{"formula": "La3Sc", "sg": "P6_3/mmc", "case": "(0001) surface plane, 8.5 Å film", "xc": "DFT (LDA)", "density of states within about 0.2 eV of the Fermi level [states/eV per atom]": 2.068}
{"formula": "TiW4", "sg": "C2/m", "xc": "AM05", "density of states within about 0.2 eV of the Fermi level [states/eV per atom]": 0.631}
{"formula": "TiNbO4", "sg": "I-4m2", "xc": "PBE+U", "density of states within about 0.2 eV of the Fermi level [states/eV per atom]": 0.609, "largest spin moment on one atom [μB]": 0.000}
{"formula": "Ni2B", "sg": "I4/mcm", "case": "(101) surface plane, 8.0 Å film", "xc": "DFT (PBE)", "density of states within about 0.2 eV of the Fermi level [states/eV per atom]": 0.616}
{"formula": "Ta2CrSi6", "sg": "C222", "case": "(001) surface, 6.5 Å film", "xc": "DFT (PBE)", "remark": "doubtful", "density of states within about 0.2 eV of the Fermi level [states/eV per atom]": 0.878}
{"formula": "IrCuGe2", "sg": "Pnnm", "case": "(010) surface plane, 13.1 Å film", "xc": "optB88-vdW", "density of states within about 0.2 eV of the Fermi level [states/eV per atom]": 0.492}
{"formula": "Mo", "case": "(111) surface plane, 4.5 Å film", "xc": "revPBE", "remark": "doubtful", "density of states within about 0.2 eV of the Fermi level [states/eV per atom]": 0.648}
{"formula": "orthorhombic AgF2", "case": "two-dimensional crystal, 1 layer", "xc": "PBE+D3(BJ)", "density of states within about 0.2 eV of the Fermi level [states/eV per atom]": 0.849}
{"formula": "RhAuPb4", "sg": "I422", "case": "(100) surface, 7.1 Å film", "xc": "DFT (PBE)", "density of states within about 0.2 eV of the Fermi level [states/eV per atom]": 0.546}
{"formula": "Co2Cu3", "sg": "Immm", "xc": "DFT (PBEsol)", "density of states within about 0.2 eV of the Fermi level [states/eV per atom]": 1.044, "spin polarisation near the Fermi level [%]": -68.16, "largest spin moment on one atom [μB]": 1.644}
{"formula": "Ni2GaAs", "sg": "Pmn2_1", "case": "(100) surface plane, 3.5 Å film", "xc": "DFT (PBE)", "density of states within about 0.2 eV of the Fermi level [states/eV per atom]": 0.868}
{"formula": "Y2PtZn", "sg": "P4/mmm", "case": "(110) surface, 12.6 Å film", "xc": "DFT (PBE)", "density of states within about 0.2 eV of the Fermi level [states/eV per atom]": 0.693}